We ran DFT-PBEsol on Ba4Se3SI4 (C2, #5) and found that its volume is 36.9 Å³ per atom. We ran DFT-r2SCAN on In4Ga2P5As (P3m1) and found that its volume is 24.3 Å³ per atom. When Sc2RuCo (P4/mmm, #123) is calculated with r2SCAN+SOC, the volume is 15.6 Å³ per atom. When Pd5CdP (P4/mmm, #123) is calculated with optB88-vdW, the volume is 15.9 Å³ per atom. When ordered In0.25Ga0.5Al0.25Sb (Amm2, #38) is calculated with DFT-PBEsol, the volume is 30.2 Å³ per atom. When HfCoNiIn (I-4m2, #119) is calculated with PET-OMat-S (machine-learned potential), the volume is 15.4 Å³ per atom. We ran DFT-r2SCAN on CaRh2Sn2 (Fmmm) and found that its volume is 21.7 Å³ per atom. We ran TPSS on Sc3Al (Pm-3m, #221) and found that its volume is 21.2 Å³ per atom.